Calculated properties

N atom on Ru(0001) precovered with 3.1 N,N′-dimethylacetamidinate (Me-amd) groups per nm², 1.59 nm² cell, Me-amd: N,N'-dimethylacetamidinate by optB88-vdW//rev-vdW-DF2 (remark: the same calculation in rev-vdW-DF2 missed its lab check on clean surfaces; the clean surface's cell may differ in width) → coverage-induced change in adsorption energy from the clean surface (positive if weaker) 0.09 eV
atomic H adsorbed on Rh(211) precovered with 1.7 (Cp) per nm², 1.78 nm² cell by r2SCAN+rVV10//rev-vdW-DF2 (remark: the same calculation in rev-vdW-DF2 missed its lab check on clean surfaces; the search may have missed a lower arrangement of the layer; the slab's lower magnetic state isn't used; the clean surface's cell may differ in width) → coverage-induced change in adsorption energy from the clean surface (positive if weaker) -0.04 eV